Calculated properties

bare GaN(10-10) surface, ordered monolayer of the carboxylic acid C12H25NO2 (R-COOH → RCOO* + H*, R = 11-aminoundecyl, H* on a surface anion) by rev-vdW-DF2 (remark: not checked against measurements; a small difference, which magnifies errors) -> ΔE_rxn per additional molecule for a coverage change from 2.43 to 3.04 nm⁻² (exothermic if negative) -4.6 eV, ΔE_rxn per additional molecule for a coverage change from 3.04 to 4.06 nm⁻² (exothermic if negative) -3.0 eV